Task: estimate the GGA-PBEsol result for monoclinic In4GaAlSb6 (space group Cm) (+3% uniaxial strain along [100], other dimensions held).
Answer: E_strained − E_unstrained 6.104 meV atom⁻¹ and σ_uniaxial (tensile > 0) 1.992 GPa

Task: estimate the PET-MAD-S 1.6 (machine-learned potential) result for TiTaVSi6 (space group P2) (-1% biaxial strain in the (100) plane).
Answer: E_strained − E_unstrained 3.459 meV atom⁻¹ and mean biaxial stress (tension positive) -4.204 GPa

Q: What does CHGNet 0.3.0+D3(BJ) (machine-learned potential) give for trigonal ordered In0.5Al0.5N (space group P3m1) (-0.8% biaxial strain in the (0001) plane)?
A: The E_strained − E_unstrained is 1.047 meV atom⁻¹ and the mean biaxial stress (tension positive) is -1.498 GPa.

Task: estimate the PET-MAD-S 1.6 (machine-learned potential) result for half-Heusler ZrNiSn (space group F-43m) (+2% biaxial strain in the (001) plane).
Answer: E_strained − E_unstrained 11.63 meV atom⁻¹ and mean biaxial stress (tension positive) 4.783 GPa

Q: What does PET-OMAD-S (machine-learned potential) give for tetragonal PbBe2Ge2 (space group P4/nmm) (+4.5% uniaxial strain along [100], other dimensions held)?
A: The E_strained − E_unstrained is 10.19 meV atom⁻¹ and the σ_uniaxial (tensile > 0) is 4.060 GPa.

Task: estimate the GGA-PBE result for tetragonal CsBrF (space group I4/mmm) (+1.5% biaxial strain in the (001) plane, other dimensions held).
Answer: E_strained − E_unstrained 1.899 meV atom⁻¹ and mean biaxial stress (tension positive) 0.638 GPa

Task: estimate the MACE-MPA-0 (machine-learned potential) result for tetragonal MnFeCo6 (space group P4/mmm) (-0.8% uniaxial strain along [110]).
Answer: E_strained − E_unstrained 0.339 meV atom⁻¹ and σ_uniaxial (tensile > 0) -1.256 GPa

Task: estimate the rigid-ion Morse (force field) result for Ba2ZrSnO6 (space group Fm-3m) (-1% biaxial strain in the (001) plane).
Answer: E_strained − E_unstrained 3.211 meV atom⁻¹ and mean biaxial stress (tension positive) -3.657 GPa

Q: What does rigid-ion Morse (force field) give for cubic BaTiO3 (space group Pm-3m) (+3% biaxial strain in the (110) plane)?
A: The E_strained − E_unstrained is 23.41 meV atom⁻¹ and the mean biaxial stress (tension positive) is 9.300 GPa.

Q: What does non-SCC DFTB (tight binding) give for monoclinic SiO2 (space group C2/c) (-1.5% uniaxial strain along [010])?
A: The E_strained − E_unstrained is 0.396 meV atom⁻¹ and the σ_uniaxial (tensile > 0) is -0.610 GPa.

Q: What does GGA-PBEsol give for monoclinic ordered Sn1.5Ge0.5SiN4 (space group Pm) (-1.2% biaxial strain in the (001) plane)?
A: The E_strained − E_unstrained is 3.188 meV atom⁻¹ and the mean biaxial stress (tension positive) is -2.913 GPa.

Task: estimate the GGA-PBEsol result for rhombohedral GeSb2SeTe3 (space group R3m) (-2.4% uniaxial strain along [0001]).
Answer: E_strained − E_unstrained 2.242 meV atom⁻¹ and σ_uniaxial (tensile > 0) -0.916 GPa

Q: What does GGA-PBEsol give for trigonal YScInN3 (space group P3m1) (-1.6% biaxial strain in the (11-20) plane)?
A: The E_strained − E_unstrained is 8.518 meV atom⁻¹ and the mean biaxial stress (tension positive) is -6.535 GPa.

Q: What does GGA-PBEsol give for HfZr3O8 (space group Pmm2) (+2.4% uniaxial strain along [001])?
A: The E_strained − E_unstrained is 5.123 meV atom⁻¹ and the σ_uniaxial (tensile > 0) is 6.479 GPa.

Task: estimate the r²SCAN result for CuAu-ordered CuInSe2 (+3% uniaxial strain along [001]).
Answer: E_strained − E_unstrained 2.503 meV atom⁻¹ and σ_uniaxial (tensile > 0) 1.214 GPa

Q: What does GGA-PBEsol give for tetragonal KLiSe (space group P4/nmm) (+1.6% uniaxial strain along [100])?
A: The E_strained − E_unstrained is 0.774 meV atom⁻¹ and the σ_uniaxial (tensile > 0) is 0.696 GPa.

Q: What does PET-OMAD-S+D3(BJ) (machine-learned potential) give for monoclinic InGaAl4N6 (space group Cm) (+1.6% biaxial strain in the (100) plane)?
A: The E_strained − E_unstrained is 5.806 meV atom⁻¹ and the mean biaxial stress (tension positive) is 5.131 GPa.

Q: What does PET-MAD-S 1.6 (machine-learned potential) give for orthorhombic Ta2WCN2 (space group Amm2) (+0.8% biaxial strain in the (100) plane)?
A: The E_strained − E_unstrained is 2.735 meV atom⁻¹ and the mean biaxial stress (tension positive) is 4.881 GPa.

Q: What does MACE-MPA-0 (machine-learned potential) give for Pd6GeBi (space group R-3m) (+3% biaxial strain in the (0001) plane)?
A: The E_strained − E_unstrained is 18.13 meV atom⁻¹ and the mean biaxial stress (tension positive) is 5.611 GPa.

Task: estimate the vdW-DF-cx result for cubic ordered In0.75Ga0.25As (space group P-43m) (+1.6% uniaxial strain along [111], other dimensions held).
Answer: E_strained − E_unstrained 2.174 meV atom⁻¹ and σ_uniaxial (tensile > 0) 1.575 GPa

Task: estimate the MACE-MPA-0 (machine-learned potential) result for Co2NiCu (space group R3m) (+0.8% biaxial strain in the (10-10) plane).
Answer: E_strained − E_unstrained 1.429 meV atom⁻¹ and mean biaxial stress (tension positive) 2.518 GPa

Task: estimate the DFT-LDA result for alpha-MoO3 (space group Pnma) (+1% uniaxial strain along [100]).
Answer: E_strained − E_unstrained 0.164 meV atom⁻¹ and σ_uniaxial (tensile > 0) 0.423 GPa

Q: What does PET-OMat-S (machine-learned potential) give for monoclinic ordered Hf0.5Ti0.5NbN2 (space group P2/m) (+0.5% uniaxial strain along [001])?
A: The E_strained − E_unstrained is 0.195 meV atom⁻¹ and the σ_uniaxial (tensile > 0) is 1.166 GPa.

Task: estimate the MACE-MPA-0+D3(BJ) (machine-learned potential) result for orthorhombic ordered Sc0.5Ga0.25Al0.25N (space group Imm2) (+1% uniaxial strain along [010]).
Answer: E_strained − E_unstrained 0.862 meV atom⁻¹ and σ_uniaxial (tensile > 0) 2.668 GPa

Q: What does PET-OMAD-S (machine-learned potential) give for Ta2MoVC4 (space group R-3m) (+0.5% biaxial strain in the (0001) plane)?
A: The E_strained − E_unstrained is 0.768 meV atom⁻¹ and the mean biaxial stress (tension positive) is 2.419 GPa.

Task: estimate the Tersoff (force field) result for 4H-Ge (space group P63/mmc) (+3% biaxial strain in the (0001) plane).
Answer: E_strained − E_unstrained 21.96 meV atom⁻¹ and mean biaxial stress (tension positive) 4.911 GPa

Task: estimate the PET-OMat-S (machine-learned potential) result for orthorhombic Mn3Fe2RuAs3 (space group Amm2) (+0.8% uniaxial strain along [100]).
Answer: E_strained − E_unstrained 0.276 meV atom⁻¹ and σ_uniaxial (tensile > 0) 0.868 GPa

Q: What does MACE-MPA-0 (machine-learned potential) give for monoclinic CSi7 (space group Pm) (-4.5% uniaxial strain along [100], other dimensions held)?
A: The E_strained − E_unstrained is 20.01 meV atom⁻¹ and the σ_uniaxial (tensile > 0) is -8.244 GPa.

Q: What does DFT-LDA give for trigonal ordered Mg0.5Cd0.5Te (space group P3m1) (+3% uniaxial strain along [11-20], other dimensions held) (remark: doubtful)?
A: The E_strained − E_unstrained is 5.196 meV atom⁻¹.

Q: What does PET-MAD-S 1.6+D3(BJ) (machine-learned potential) give for K2TaNbO6 (space group Pm) (-4.5% biaxial strain in the (001) plane)?
A: The E_strained − E_unstrained is 44.88 meV atom⁻¹ and the mean biaxial stress (tension positive) is -9.537 GPa.

Task: estimate the GGA-PBE result for tetragonal ordered In0.5Ga0.5N (space group P-4m2) (-2% uniaxial strain along [100]).
Answer: E_strained − E_unstrained 3.517 meV atom⁻¹ and σ_uniaxial (tensile > 0) -4.062 GPa

Q: What does PET-OMat-S+D3(BJ) (machine-learned potential) give for monoclinic Cu2ScAlO4 (space group C2/m) (+1% uniaxial strain along [010], other dimensions held)?
A: The E_strained − E_unstrained is 0.803 meV atom⁻¹ and the σ_uniaxial (tensile > 0) is 2.236 GPa.